Computed values

amorphous Ga-Zn oxide (Ga:Zn = 1:5), O atom (bonded to 4 Zn; 3.89 Å from the defect) at interstitial H (charge -1; as H on metal; nearest metals Ga at 1.6 Å, Zn at 2.0 Å, Zn at 2.8 Å, Zn at 2.9 Å and Zn at 3.1 Å) | LAK on r²SCAN geometries (remark: such values missed their lab check; a learned potential made the glass; usually not the lowest form at this charge; includes a lasting rearrangement of the glass) | C_Q(¹⁷O): -2.33 MHz
bare (100) face of TiN, TiCl4 adsorbed, in-plane cell area 1.16 nm² | r²SCAN+rVV10 | change in the surface-normal dipole moment per cell on adsorption, positive if its positive end is on the vacuum side: -0.81 e Å | work function change ΔΦ on adsorption: 1.21 eV | ZPE correction to E_ads: 0.05 eV | harmonic adsorption entropy at 250 °C and 1 bar: -201 J/(mol K)
a-Si3N4 with 4.3 NH2/nm² and 4.3 NH/nm², inhibitor layer of benzoic acid (bound by PhCOOH + NH2* → C7H5O2* + NH3), in-plane cell area 1.16 nm² | r²SCAN+rVV10 (remark: this method missed its lab check on layers' densities and losses; one patch of a glass that a learned potential made; the slab has a lower form) | areal density at saturation (limit: no sites left, or further molecules bound more than 0.6 eV less strongly than the first): 4.3 molecules per nm²
Mg/1H-MoSe2 free-standing monolayer with one Se2 double vacancy, both Se atoms of a column removed (one Mg atom), saddle-point geometry for through-sheet diffusion | r²SCAN+rVV10 | ΔE_def(sheet): 3.57 eV
gaseous NS, name: nitrogen monosulfide | ωB97M-V//ωB97X-D3(BJ) | ΔE_relax (cation, neutral geometry → cation geometry): -0.16 eV | energy change of the anion on relaxation from the neutral geometry: -0.19 eV
Si substituting for P in free-standing puckered monolayer black phosphorus | dielectric-dependent range-separated hybrid r²SCAN (remark: a charge is only barely stable) | charge state with the lowest formation energy at midgap EF: 0.00 e | maximum stable charge state: 1 e | minimum stable defect charge q_min: -1 e
the aqueous cleavage of the Si-C bond of SiF3-CH3 (a cluster model of a low-k organosilicate) by water, 4 further explicit waters, in pure water, associative path | LC-ωPBE-D3(BJ)/SMD//B3LYP-D4 (remark: this method missed its lab check) | ΔG‡ at 25 °C (maximum rise in G from the reactants or any prior minimum): 150.8 kJ/mol | per-bond log10 TST rate (rate in s⁻¹) in water alone at T = 25 °C: -13.6
amorphous HfO2 capacitor with Ti3AlC(001) electrodes, O atom (bonded to 3 Hf at 1.98 to 2.27 Å; 4.3 Å into the amorphous HfO2 from the electrode's outer plane) in a stack | r²SCAN ΔSCF (remark: atoms' shifts narrowly missed their lab check; one small model of the interface; the stack's own moments are left out; the oxide's binding energies are probably too high) | O 1s binding energy relative to the Fermi level, calibrated to one measured line: 531.09 eV
a-SiO2 (4.1 OH/nm²), dichlorobis(cyclopentadienyl)hafnium adsorbed on a full inhibitor layer of (dimethylamino)trimethylsilane (bound by SiMe3(NMe2) + H* → SiC3H9* + C2H7N; 2.8 per nm²), less one molecule per cell,, surface cell area 1.45 nm², p = 10 Pa | transition-state theory on rev-vdW-DF2//r²SCAN+rVV10 (remark: not checked against measurements; one patch of a glass that a learned potential made; the slab has a lower form; with estimated vibrations) | log₁₀ of the equilibrium fractional surface coverage of the undissociated molecule at 250 °C, reactions excluded: -7.4
amorphous In-Ga-Zn oxide (In:Ga:Zn = 2:1:2), O atom (bonded to 1 In, 2 Ga and 1 Zn; to 1 In and 2 Ga without the defect; 2.48 Å from the defect) at interstitial H (charge -1; as H on metal; nearest metals Ga at 1.6 Å, Ga at 2.1 Å, Zn at 2.9 Å, Ga at 3.2 Å and Ga at 3.2 Å) | r2SCAN (remark: not checked against measurements; a learned potential made the glass; usually not the lowest form at this charge; without the cell's charged background, about 0.2 eV higher per unit of positive charge; with the core hole its sign may differ) | O 1s binding energy shift in the initial-state approximation, relative to the O mean in the pristine film: 0.31 eV | initial-state contribution to the O 1s binding energy shift, referenced to the same atom with no defect present: 0.02 eV
a-SiCN:H with 21 at.% H (modeled as Si46N32C26H28), reaction Si-C + HF → Si-F + H-C of one molecule with one Si-C bond, at the bond with the lowest-energy activated complex found | r²SCAN+rVV10 (remark: barely checked against measurements; the glass is a bond-switching model; this glass's gap and easiest reactions may be those of defects; probably about 0.2 eV too low, to judge by coupled cluster on molecules) | activation barrier ΔE‡ referenced to the molecule's most stable precursor state at the bond: 0.30 eV
zinc-blende gallium arsenide (space group F-43m, no. 216), Ga on the As site, charge -1, spin 1/2, about C3v symmetry, nucleus: As with 4 Ga at 2.44 to 2.48 Å, 3.95 Å from the atom with the most spin, mean of 3 alike | DD-PBE0 on HSE06 geometries (remark: the isotropic part lacks core polarization) | ⁷⁵As isotropic hyperfine coupling constant a_iso: 32.7 MHz | axial component T of the As-75 hyperfine tensor (A∥ = a_iso + 2T): 13.4 MHz
O-O dimer formed by self-trapped holes (peroxide, defect charge +2) in an amorphous oxide with cation ratio In:Ga:Zn = 1:3:6, on atoms within a few Å of an O site at the VBM, initial O–Zn bond lengths 1.96, 1.96, 2.02 and 2.04 Å | HSE06 (remark: a learned potential made the glass; not checked against measurements, and a related check on crystals missed; a single hole may be bound too weakly; one site in one model; a lower form of another sort isn't counted) | effective U parameter (correlation energy): -0.96 eV
gas-phase reaction SiCl3(iPr-amd) → SiCl3 + iPr-amd, iPr-amd: N,N'-diisopropylacetamidinato | PBE0-D3(BJ) | shortest Si-N bond length to the leaving ligand in the reactant: 1.797 angstrom | longest silicon-nitrogen distance to the departing ligand in the reactant: 1.963 angstrom | summed Wiberg-Mayer bond order to the departing ligand: 1.10 | atoms-in-molecules (AIM) charge on the leaving ligand in the reactant: -0.71 e | electronic dissociation energy to frozen fragments: 523 kJ/mol
La-substituted wurtzite AlN (8.33% of all cation sites) with neighboring c-plane cation layers filled one by one, relaxed lattice, Al44La4N48 simulation cell | r2SCAN (remark: the same calculation in r2SCAN+rVV10 missed its lab check) | k_t²: 7.0 %
reaction Mo(N(CH3)2)* → Mo* + N(CH3)2* on Mo/N-terminated β-Mo2N(001) | r²SCAN+rVV10//rev-vdW-DF2 (remark: this method puts whole depositions too far uphill) | ΔE of reaction with adsorbates at infinite separation: 0.64 eV
Ru(chd)(CO)3 adsorbed on Ru(0001) precovered with 10.1 H per nm², 1.59 nm² cell, chd: 1,3-cyclohexadiene | rev-vdW-DF2 (remark: the search may have missed a lower arrangement of the layer) | minimum Ru(ads)-Ru(surf) bond distance: 2.75 angstrom | d_min(C–Ru), adsorbate C to surface Ru: 2.12 angstrom | d_min(O–Ru), adsorbate O to surface Ru: 2.15 angstrom | longest intra-adsorbate Ru-C bond length: 2.26 angstrom | max. C-C bond length (adsorbate): 1.54 angstrom | r(C–O) within the adsorbate: 1.25 angstrom
AlTi2N (space group P6_3/mmc, no. 194), interstitial Mo diffusion | HSE06 on r²SCAN geometries (remark: not checked against measurements; a hybrid on so coarse a k-mesh is unreliable in a metal) | migration energy in the (001) plane: 0.51 eV
the aqueous equilibrium [Zr(OH)4(H2O)2] + C2H6O2 ⇌ [Zr(C2H5O2)(OH)3(H2O)] + 2 H2O, ligand, in any protonation state: ethylene glycol | ωB97M-V/SMD//B3LYP-D4 with no outer waters (remark: not checked against measurements, and ωB97M-V/SMD's mean absolute error on binding constants is 8.1 log units) | log Keq at 25 °C: 1.1 | ΔG°_rxn(25 °C): -6.4 kJ/mol
rutile TiO2 with 1 Al for Ti and 1 interstitial H in 8 formula units, lowest arrangement found, (110) film clamped to the lattice of SnO2, space group P1, the ideal rutile cell's axes a ≤ b, single domain at 0 K and fixed strain | PBEsol (remark: the same calculation in r2SCAN+rVV10 missed its lab check; the cell is polar, so this may be a frozen ferroelectric's response; undoped rutile TiO2 comes out much too soft) | average static dielectric constant: 55.4 | static out-of-plane permittivity: 58.1 | a-axis static dielectric constant: 56.9 | static permittivity in the b direction: 54.3 | c-axis static κ: 54.9
pseudomorphic Cu on Mo(110) | RPBE (remark: the same calculation in r2SCAN+rVV10 missed its lab check on wetting) | energy cost per film atom of growing monolayer 1 from strain-free bulk metal (negative when wetting is favoured): -0.27 eV | differential formation energy per atom of monolayer 2 (reference: unstrained bulk metal): 0.08 eV | differential formation energy per atom of monolayer 3 (reference: unstrained bulk metal): 0.13 eV | γ(1 ML/substrate) − γ(bare substrate), with μ_metal = E_bulk: -0.61 J/m^2 | binding energy per atom of the first monolayer relative to free atoms (positive = bound): 3.31 eV | energy per atom for the first ML to go subsurface, under the outermost substrate layer: 1.13 eV
titanium disilicide (TiSi2) (space group Fddd, no. 70), self-supporting film (orientation (010), thickness 0.62 nm), [100] transport at 300 K, thickness of 9 atomic layers, both outermost layers Si, each 0.72 Å from the subsurface Ti layer as cut, lattice parameters ordered a < b < c | r2SCAN (remark: not checked against measurements) | ballistic Landauer conductance per unit width at μ − EF = -0.2 eV: 3.25 G₀/nm | ballistic Landauer conductance per unit width at μ − EF = -0.1 eV: 3.48 G₀/nm | ballistic Landauer conductance per unit width at μ − EF = +0.1 eV: 4.38 G₀/nm | ballistic Landauer conductance per unit width at μ − EF = +0.2 eV: 3.81 G₀/nm
Cu(111) (clean surface), inhibitor layer of pyridine (bound by pyridine → C5H4N* + ½ H2), in-plane cell area 1.48 nm² | RPBE//r²SCAN+rVV10 (remark: r2SCAN+rVV10 missed its lab check on layers' densities and losses) | reaction energy per molecule for raising the grafting density from 0 to 0.7 nm⁻²: 0.77 eV | reaction energy per molecule for raising the grafting density from 0.7 to 1.3 nm⁻²: 0.94 eV | reaction energy per molecule for raising the grafting density from 1.3 to 2 nm⁻²: 0.98 eV | reaction energy per molecule for raising the grafting density from 2 to 2.7 nm⁻²: 1.25 eV | reaction energy per molecule for raising the grafting density from 2.7 to 3.4 nm⁻²: 1.20 eV | reaction energy per molecule for raising the grafting density from 3.4 to 4 nm⁻²: 1.30 eV
Kr + Ru system (two neutral atoms in free space), lowest potential curve found, separated-atom asymptote set to zero | scalar-relativistic ωB97M-V (remark: not checked against measurements; the basis may hold a barely bound electron too tightly) | interatomic potential at 0.35 Å: 6523.5 eV
organosilicate glass (SiCOH) with CH2 as a quarter of its bridges (modelled as Si32C16O48H32), one CO2 molecule, at one cell's lowest site, centred 2.76 Å from the nearest atom of the undisturbed glass, closest contact O to H 2.62 Å, at rest | r²SCAN+rVV10 (remark: the glass is a bond-switching model) | rigid-host harmonic frequency ω of guest mode 7 (in descending order of frequency): 80 cm-1 | rigid-host harmonic frequency ω of guest mode 8 (in descending order of frequency): 60 cm-1 | rigid-host harmonic frequency ω of guest mode 9 (in descending order of frequency): 40 cm-1
Si(100)-(2×1) slab fully H-capped at the dimers, one H per dimer atom, etch step (*Si)SiF3 + F(g) → *Si• + SiF4(g) (F• breaking the last Si-Si back bond; once the site has reacted with 2 HF), 1.18 nm² slab cell | r²SCAN+rVV10 | change in zero-point energy from the separated reactants to the separated products: 0.05 eV
CH3NHC* dissociation to CH3NC* + H* at the (110) surface of molybdenum | rev-vdW-DF2 | dTS(N-H), breaking bond: 1.29 angstrom | modulus of the imaginary harmonic frequency of the transition structure on a rigid slab: 1121 cm-1 | net Bader charge of the adsorbate at the transition state: -0.99 e | zero-point energy correction to the forward activation energy: -0.20 eV
slab model of the orthorhombic Pca21 HfO2 (001) surface (free-standing, 12 cation layers), polarization along c, 1 OH⁻ adsorbed on the positive surface and 1 H⁺ on the negative surface per 26 Å² cell | r²SCAN+rVV10 (remark: not checked against measurements) | average cation Bader charge in cation layer 7 (counted from the positive polar surface): 2.66 e | average cation Bader charge in cation layer 8 (counted from the positive polar surface): 2.66 e | average cation Bader charge in cation layer 9 (counted from the positive polar surface): 2.66 e | average cation Bader charge in cation layer 10 (counted from the positive polar surface): 2.66 e | average cation Bader charge in cation layer 11 (counted from the positive polar surface): 2.66 e | average cation Bader charge in cation layer 12 (counted from the positive polar surface): 2.62 e
CH3CHO on Si-terminated CoSi2(111) | r²SCAN+rVV10//rev-vdW-DF2 (remark: the same calculation in rev-vdW-DF2 missed its lab check) | adsorbate binding energy (negative = attractive): -1.29 eV | E_form (ref. CH4(g), H2O(g), H2(g)): 1.58 eV
Li single atom on freestanding graphene with a one-hexagon pore whose 6 edge atoms are singly passivated by H | HSE06+rVV10 on r²SCAN+rVV10 geometries (remark: the same calculation in r2SCAN+rVV10 missed its lab check; a site away from the opening is lower) | binding energy at the most stable site, relative to the free atom (positive = bound): 1.11 eV | energy of the lowest-energy site referenced to the adatom on the pristine sheet: 0.21 eV
zirconium monochloride (ZrCl) (space group R-3m, no. 166) | rev-vdW-DF2 (remark: not checked against measurements; its phonons are doubtful) | ΔGf(200 °C) from Zr(s) and Cl2(g, 1 bar), harmonic approximation: -1.208 eV per atom | ΔGf(300 °C) from Zr(s) and Cl2(g, 1 bar), harmonic approximation: -1.164 eV per atom | ΔGf(400 °C) from Zr(s) and Cl2(g, 1 bar), harmonic approximation: -1.119 eV per atom
gas-phase dissociation MoOCl(OtBu)⁺ → MoO(OtBu)⁺ + Cl | ωB97M-V//ωB97X-D3(BJ) (remark: not checked against measurements) | D(0 K): 3.78 eV